r2SCAN predicts that AuCaBaSi3 (Fmmm) has a principal EFG component V_zz at the Ba site of -3.28 ×10²¹ V/m², an EFG asymmetry parameter η at the Ba site of 0.47, an unsigned quadrupole coupling constant (QCC) of Ba of 18.7 MHz, a highest Ba NQR frequency of 9.68 MHz, a principal EFG component V_zz at the Ca site of -0.69 ×10²¹ V/m² and an EFG asymmetry parameter η at the Ca site of 0.33.
r2SCAN+rVV10 gives Bi4SnIn15 (P4/mmm) a principal EFG component V_zz at the Sn site of -3.37 ×10²¹ V/m² and an EFG asymmetry parameter η at the Sn site of 0.00.
r2SCAN+U predicts that Ta2TiMg2O8 (C2/c) has a principal EFG component V_zz at the Mg site of 1.58 ×10²¹ V/m², an EFG asymmetry parameter η at the Mg site of 0.58, an unsigned quadrupole coupling constant (QCC) of Mg of 7.60 MHz, a highest Mg NQR frequency of 2.16 MHz, a principal EFG component V_zz at the Ti site of 5.04 ×10²¹ V/m² and an EFG asymmetry parameter η at the Ti site of 0.69.
r2SCAN+rVV10 predicts that C16H17BrClNO2 (P-1) has a principal EFG component V_zz at the N site of -8.42 ×10²¹ V/m², an EFG asymmetry parameter η at the N site of 0.11, an unsigned quadrupole coupling constant (QCC) of N of 4.16 MHz, a highest N NQR frequency of 3.23 MHz, a principal EFG component V_zz at the Br site of 71.7 ×10²¹ V/m² and an EFG asymmetry parameter η at the Br site of 0.11.